According to DFT (PBE), orthorhombic CoRh in Cmcm (remark: not the ground state) has a magnetic moment per atom of 1.1 Bohr magnetons per atom.

According to DFT (PBE), Pt (platinum) has a bulk modulus B0 of 249 GPa. In the lab, it shows a bulk modulus of 278.3 GPa (fcc).